{"compound": "AlN(0001), with NH2 on three in four of the top Al atoms and NH3 on the rest", "system": "bis(acetylacetonato)dicarbonylruthenium adsorbed, 1.00 nm² cell, gas at 10 Pa", "method": "transition-state theory on HSE06-D3(BJ)//r²SCAN+rVV10", "remark": "not checked against measurements; crowded by its periodic images; the polar slab has an unscreened field", "log10 of the equilibrium fractional coverage by the intact molecule at 250 °C, ignoring reactions": -8.5}
{"compound": "monoclinic HfO2", "space_group": "P21/c, #14", "system": "C_i, total magnetic moment 1 μB for q = +3 and 0 μB for q = +2, metastable configuration at q = +2", "method": "r2SCAN meta-GGA", "remark": "one charge is never the lowest (negative U)", "mass-weighted atomic displacement between the relaxed +3 and +2 charge states [amu^½ Å]": 3.20, "peak atomic displacement for the +3/+2 charge-state pair [Å]": 0.32}
{"compound": "SiN* → N* + Si* on Ni-terminated δ-Ni2Si(100) (b < a < c setting)", "method": "harmonic transition-state theory on RPBE//rev-vdW-DF2", "remark": "the surface itself rearranges", "log10 of the reverse reaction rate per site in s⁻¹ at unit coverages and 300 °C": 6.5}
{"compound": "an isolated pair of neutral Ni and I atoms", "system": "lowest electronic state found", "method": "scalar-relativistic r²SCAN", "relative energy E_rel of the second-lowest vs. the lowest electronic configuration found at 0.35 Å [eV]": 0.55, "relative energy E_rel of the second-lowest vs. the lowest electronic configuration found at 0.45 Å [eV]": 0.97, "relative energy E_rel of the second-lowest vs. the lowest electronic configuration found at 0.5 Å [eV]": 0.10, "relative energy E_rel of the second-lowest vs. the lowest electronic configuration found at 1.2 Å [eV]": 0.68, "relative energy E_rel of the second-lowest vs. the lowest electronic configuration found at 1.3 Å [eV]": 0.57, "relative energy E_rel of the second-lowest vs. the lowest electronic configuration found at 1.6 Å [eV]": 0.67}
{"compound": "aqueous conversion of [Sb(H2SiO4)(OH)2(H2O)]⁻ (seesaw, singlet, ligand bound by 1 O, protonated at O ×2) to [Sb(H3SiO4)(OH)3]⁻ (seesaw, singlet, ligand bound by 1 O, protonated at O ×3)", "system": "balanced by liquid water; ligand, in any protonation state: silicate", "method": "PBE0-D3(BJ)/SMD//B3LYP-D4 with no outer waters", "remark": "not checked against measurements", "ΔG°(25 °C) [kJ/mol]": -6.1}
{"compound": "one Hf adatom on defective free-standing monolayer 1T-PtSe2 (one Pt vacancy)", "system": "landing site for approach from below", "method": "r²SCAN+rVV10", "remark": "the atom pulls one of the sheet's from its place", "net atomic charge of Hf from Bader analysis [e]": 2.02, "Hirshfeld spin population of Hf, N↑ − N↓ [μ_B]": 0.00, "total spin magnetic moment [μ_B]": 0, "d_min(Hf–Se) [Å]": 2.62}
{"compound": "amorphous SiO2 with 4.1 OH per nm²", "system": "trimethylaluminium adsorbed on a full inhibitor layer of acetic acid (bound by AcOH + OH* → C2H3O2* + H2O; 3.4 per nm²), 1.45 nm² cell", "method": "transition-state theory on optB88-vdW//r²SCAN+rVV10", "remark": "not checked against measurements; one patch of a glass that a learned potential made; the slab has a lower form; with estimated vibrations", "kB T² d ln k_des/dT for molecular desorption at 250 °C [eV]": 1.21, "log10 of the rate constant for non-dissociative desorption in s⁻¹ at 150 °C": 4.4, "log10 of the rate constant for non-dissociative desorption in s⁻¹ at 250 °C": 7.2, "log10 of the rate constant for non-dissociative desorption in s⁻¹ at 350 °C": 9.0}
{"compound": "reaction 3 Mo(PF3)6(g) + 2 SiH2I2(g) → Mo3Si(s) + SiI4(g) + 18 PF3(g) + 2 H2(g)", "method": "ωB97M(2) with measured sublimation enthalpies and rev-vdW-DF2's formation energy of the solid", "remark": "the same calculation in ωB97M-V missed its lab check", "ΔrH(298 K) [eV]": 7.62}
{"compound": "one Ne atom on free-standing monolayer h-BN with a four-atom hole (one N and its three neighbours) whose 6 rim atoms each carry one H", "system": "at the saddle point for passage through the sheet", "method": "HSE06-D3(BJ) on r²SCAN+rVV10 geometries", "calculated HOMO–LUMO gap at the Γ point in a periodic sheet of 74 atoms [eV]": 5.55}
{"compound": "RhAl", "space_group": "Pm-3m", "system": "N trapped at a vacancy of Al, N next to 4 Al and 1 Rh, one Rh atom moved from its own site to a site of Al", "method": "r2SCAN meta-GGA", "remark": "not checked against measurements", "binding energy Eb between the vacancy and the N interstitial (zero-point vibrations omitted, positive if binding is favourable) [eV]": 0.14, "ZPE-corrected binding energy of interstitial nitrogen to the vacancy (positive for attraction) [eV]": 0.14}
{"compound": "the reaction Ti(NH2)Br4* → Ti(NH)Br4* + H* on N/Ti-terminated TiN(100)", "method": "optB88-vdW//rev-vdW-DF2", "remark": "the same calculation in rev-vdW-DF2 missed its lab check", "forward activation barrier from the adsorbed reactant [eV]": 1.32}
{"compound": "Ru", "space_group": "P63/mmc, #194", "system": "self-supporting film (orientation (10-10), thickness 0.7 nm), 6-layer slab, Ru-terminated on both sides with an as-cut outer interlayer spacing of 0.78 Å, ordered Cl adlayer on the top surface at 8.7 atoms/nm², transport along [0001] at 300 K", "method": "PBEsol on rescaled r²SCAN geometries", "remark": "not checked against measurements; functionals differ widely on its moments; the adsorbed atoms are so close that they probably repel and overlap", "ballistic-limit G/W (chemical potential shift Δμ = -0.2 eV) [G₀/nm]": 9.33, "ballistic-limit G/W (chemical potential shift Δμ = -0.1 eV) [G₀/nm]": 10.0, "ballistic-limit G/W (chemical potential shift Δμ = +0.1 eV) [G₀/nm]": 7.85, "ballistic-limit G/W (chemical potential shift Δμ = +0.2 eV) [G₀/nm]": 8.40}
{"compound": "reaction Ti(CH3CH(CH3)O)2* → Ti(CH3CH(CH3)O)* + CH3CH(CH3)O* on Si-terminated C49-TiSi2(021) (axes a < c < b)", "method": "harmonic transition-state theory on optB88-vdW//rev-vdW-DF2", "remark": "the same calculation in rev-vdW-DF2 missed its lab check on barriers", "log10 of the reverse reaction rate per site in s⁻¹ at unit coverages and 300 °C": 6.4}
{"compound": "ZB GaN containing 8.33% zinc and 4.17% niobium (cation basis)", "system": "fully relaxed Ga42Zn4Nb2N48 supercell, one special quasi-random structure", "method": "DFT-LDA", "remark": "not checked against measurements", "energy above the wurtzite phase [meV per formula unit]": 45.2}
{"compound": "gas-phase dissociative electron attachment e⁻ + Hf(MeCp)2(OMe) → Hf(MeCp)(OMe) + MeCp⁻", "method": "ωB97M-V//ωB97X-D3(BJ)", "remark": "not checked against measurements; spin-contaminated", "thermochemical threshold Eth(0 K) [eV]": 2.73}
{"compound": "cassiterite (SnO2)", "system": "H_i, in the q = +1 charge state", "method": "DFT (PBEsol)", "H self-force constant along the softest principal axis [eV/Å²]": 2.6, "on-site force constant of H along the intermediate principal axis [eV/Å²]": 4.8, "on-site spring constant k_max of hydrogen in the direction of greatest stiffness [eV/Å²]": 32.5}
{"compound": "CuAl", "space_group": "C2/m, #12", "system": "(310)-oriented surface, outer planes as cut: Cu/Cu/Al/Cu at depths of 0.0/0.3/0.5/0.8 Å, axes: 12.1 × 4.1 × 6.9 Å", "method": "RPBE//rev-vdW-DF2", "remark": "not checked against measurements", "vacuum work function [eV]": 4.35}
{"compound": "F at the Σ3 symmetric tilt boundary with (112) boundary plane and [1-10] tilt axis in fcc Al", "system": "substitutional at an Al site 0.9 Å from the GB plane, one solute per 0.78 nm²", "method": "r2SCAN meta-GGA", "remark": "this method missed its lab check; the solute relaxes over 1 Å off that site", "energy of the segregated solute minus that of the solute on a substitutional site in bulk Al [eV]": -0.53}
{"compound": "anatase TiO2", "space_group": "I41/amd", "system": "W on Ti's site", "method": "DD-RSH-CAM", "zero-phonon energy for hole capture at a centre of charge +1 [eV]": 4.07, "reorganisation energy λ for hole capture by a centre of charge +1 [eV]": 1.02, "mean phonon energy ħω for hole capture at q = +1 [meV]": 93, "lower bound on the HR factor for hole capture at charge +1": 10.9, "crossing-point barrier for nonradiative multiphonon hole capture by the center in charge state +1 [eV]": 2.27, "vertical emission energy for radiative hole capture by the +1 state [eV]": 3.05}
{"compound": "gas-phase reaction MoOF4 + SiH3NHSiH3 → Mo(N(SiH3)2)(OH)F4", "system": "second reactant: a molecular model of an imide bridge; surface modeled: silicon nitride", "method": "transition-state theory with Eckart tunneling on ωB97M-V//ωB97X-D3(BJ)", "remark": "not checked against measurements", "log10 rate constant (cm3 molecule-1 s-1, 100 °C, high-P limit)": -36.6, "log10 rate constant (cm3 molecule-1 s-1, 200 °C, high-P limit)": -32.2, "log10 rate constant (cm3 molecule-1 s-1, 300 °C, high-P limit)": -29.2, "log10 rate constant (cm3 molecule-1 s-1, 400 °C, high-P limit)": -27.1}
{"compound": "Mo", "space_group": "Im-3m, #229", "system": "O atoms dispersed at random in the lattice interstices, 3.0 defects per 100 lattice sites", "method": "LDA on PBEsol geometries", "density of states at the Fermi level [states/(eV atom)]": 0.64}
{"compound": "Si dangling bond (backed by three O) with added H near the interface of SiO2 on Si(001) (model 4)", "system": "within non-crystalline SiO2, 3.8 Å from interface no. 1", "method": "HSE06 hybrid DFT", "remark": "one site in one model", "total spin magnetic moment (q = 0) [μ_B]": 0.00}
{"compound": "non-crystalline Al2O3 with 7.2 surface OH groups per square nanometer", "system": "Mo(CO)6 adsorbed on a full inhibitor layer of butanoic acid (bound by nPrCOOH + OH* → C4H7O2* + H2O; 4.5 per nm²), simulation cell cross-section 1.11 nm²", "method": "HSE06-D3(BJ)//r²SCAN+rVV10", "remark": "not checked against measurements; one patch of a glass that a learned potential made; the slab has a lower form", "adsorption energy of the intact molecule, negative when bound [eV]": -0.51}
{"compound": "gas-phase dissociative electron attachment e⁻ + MoO2Cl2(OMe2) → MoOCl2(OMe2) + O⁻", "method": "PBE0-D3(BJ)//ωB97X-D3(BJ)", "remark": "not checked against measurements", "thermochemical threshold Eth(0 K) [eV]": 4.09}
{"compound": "the aqueous cleavage of the Ge-H bond of GeH3-H by HF2⁻", "system": "3 further explicit waters, etchant at 1 mol/L, direct path with no adduct", "method": "ωB97M-V/SMD//B3LYP-D4", "remark": "this method missed its lab check; ωB97M-V's barriers for Ge and SiGe are far above those from measured etch rates", "Gibbs free energy of activation ΔG‡ at 25 °C for the greatest climb from the reactants or any previously reached minimum [kJ/mol]": 128.3, "log10 k (Eyring, per bond, k in s⁻¹, 25 °C, 1 M etchant)": -9.7, "log k2 (Eyring, per bond, k2 in M⁻¹ s⁻¹, 25 °C, infinite dilution)": -9.7}
{"compound": "gas-phase dissociative electron attachment e⁻ + BMe(OtBu) → B(OtBu) + CH3⁻", "method": "CCSD(T)//ωB97X-D3(BJ)", "remark": "not checked against measurements", "thermochemical threshold Eth(0 K) [eV]": 2.17}
{"compound": "aqueous cleavage of the Ti-N bond of Ti(OOH)(OH)2-NHTi(OH)3 (a cluster model of titanium nitride in peroxide) by HF with H3O⁺", "system": "3 additional explicit water molecules, 1 M preassociated etchant, incoming ligand binds to the metal first", "method": "ωB97M-V/C-PCM//B3LYP-D4", "remark": "this method missed its lab check; rough, as its top isn't a saddle; the metal has fewer neighbors than in many solids, so may react far more easily than its film; the metal may hold too few waters; ωB97M-V's barriers on metals are below measured ones; forms with a further bridge, which can be much lower, were left out", "Gibbs free energy of activation ΔG‡ at 25 °C for the greatest climb from the reactants or any previously reached minimum [kJ/mol]": 17.6, "base-10 logarithm of the per-bond Eyring rate in s⁻¹ at 25 °C and a pre-associated etchant concentration of 1 mol L⁻¹": 9.7}
{"compound": "gaseous RhMeF2", "system": "name: difluoro(methyl)rhodium", "method": "ωB97M-V//ωB97X-D3(BJ)", "remark": "not checked against measurements", "vertical ionisation energy (VIE) [eV]": 10.20, "adiabatic ionisation energy [eV]": 10.01, "VEA [eV]": 2.48, "adiabatic electron affinity EA_ad [eV]": 2.78, "negative-ion vertical detachment energy [eV]": 3.00}
{"compound": "InGaZnO4", "space_group": "P2/m, #10", "system": "Hf_In–V_O pair, ordered cation arrangement, In site coordinated by 6 O (mean bond 2.19 Å), O site coordinated by 1 Ga + 3 In (mean bond 2.15 Å), magnetization 1 μB in the +2 charge state and 0 μB in the +1 charge state, metastable geometry in the +1 charge state", "method": "HSE06 hybrid DFT", "remark": "one charge is never the lowest (negative U); the pair isn't bound at some charges; such barriers missed their lab check, and real ones can be far lower", "hole capture barrier Eb (classical, CCD, initial charge state q = +1) [eV]": 0.52}
{"compound": "MFM capacitor at 0 V (ferroelectric: Pca21 Hf0.5Zr0.5O2 (111), both electrodes: V (111))", "system": "single-domain ordered-alloy slab with 6 cation planes, bcc vanadium strained to fit it, atomically abrupt interfaces, polarization measured from the cubic fluorite structure", "method": "r²SCAN+rVV10", "remark": "not checked against measurements; an electrode reconstructed", "out-of-plane polarization Pz of the film's central structure, evaluated at zero field with cubic fluorite as the reference [μC/cm²]": 33.4, "electric displacement D at the film center [μC/cm²]": 34.1, "out-of-plane strain at the film center relative to bulk with the same in-plane lattice parameters [%]": 0.2}
{"compound": "amorphous In-Zn oxide (In:Zn = 1:5)", "system": "Zn atom (bonded to 4 O; 2.59 Å from the defect) (the higher in coupling of 2 such) at interstitial H (charge -1; as a hydroxyl; nearest metals Zn at 2.3 Å, Zn at 2.3 Å, In at 2.5 Å, Zn at 2.6 Å and Zn at 2.6 Å)", "method": "LAK on r²SCAN geometries", "remark": "such values missed their lab check; a learned potential made the glass; it may ionize in a larger cell; metals trap two of the electrons, and in HSE06 such forms are almost never as stable as charge +1; includes a lasting rearrangement of the glass", "C_Q(⁶⁷Zn) [MHz]": 30.1}
{"compound": "Au", "space_group": "Fm-3m, #225", "system": "H at a vacancy trap site, vacancies in thermal equilibrium, H2 partial pressure of 1 bar, neglecting compound formation", "method": "r²SCAN+rVV10 on rescaled r²SCAN geometries", "remark": "not checked against measurements", "base-10 logarithm of the solid solubility of hydrogen at 100 °C in atoms per matrix atom": -17.4, "base-10 logarithm of the solid solubility of hydrogen at 400 °C in atoms per matrix atom": -10.7, "base-10 logarithm of the solid solubility of hydrogen at 800 °C in atoms per matrix atom": -7.6}